Simulation summary

r²SCAN+rVV10 predicts that the reaction Si-N + HCl → Si-Cl + H-N of one molecule with one Si-N bond in Si4O5N2 glass (at one 1.73 Å bond picked as typical, with the attacked Si bonded to 2 O and 2 N, and the leaving N to 3 Si at angles of 123° and 125° to the bond, with the molecule beside it, before it reacts) (remark: a learned potential made the glass) has a distance from the attacked Si to the leaving N of 1.75 Å, a distance from the attacked Si to the molecule's Cl of 2.97 Å, a distance from the molecule's Cl to the transferred H of 1.30 Å and a distance from the leaving N to the transferred H of 2.88 Å.